DFT results

- RbKSeBr3Cl3 [R3m, #160]: PBE+D3(BJ) formation energy -1.22 eV/atom
- Pb3Sn2Se3S2 [Cm, #8]: GGA-PBEsol volume 26.5 Å³/atom